Simulation summary

| Crystal | Symmetry | Method | max. atomic spin moment ms [Bohr magnetons] | ΔH_mix relative to BaSr₂NiO₄ (C2/c) and BaSr₂NiS₄ (C2/c) [meV per atom] |
|---|---|---|---|---|
| triclinic Ba₂Sr₄Ni₂SO₇ | P1̄ | HSE06 | 1.586 | 18.69 |